Computed values

Compound & Space group & Case & Method & Result \\
\hline
YAsS$_{4}$ & P$\bar{1}$, triclinic & at 600 K & r2SCAN+rVV10 & median group velocity of heat-carrying phonons along the direction of lowest thermal conductivity 1.1 km s⁻¹; κ-weighted median phonon lifetime for transport along the least conductive direction 10 ps \\
MnGe$_{2}$F$_{6}$ & P2$_{1}$/c, monoclinic & - & r2SCAN+U & rms vibrational amplitude of manganese along a single axis at T = 298 K 0.145 Å; rms vibrational amplitude of germanium along a single axis at T = 298 K 0.163 Å; rms vibrational amplitude of fluorine along a single axis at T = 298 K 0.183 Å \\